{"compound": "Ru(0001) (clean surface)", "system": "ordered monolayer of the sulfonic acid C12H26O3S (R-SO3H → RSO3* + ½ H2, R = dodecyl), 3.17 molecules per nm², 1 per cell", "method": "rev-vdW-DF2", "remark": "this kind of calculation missed its lab check; such tilts were far too large", "tilt of the tails from the surface normal [degrees]": 58}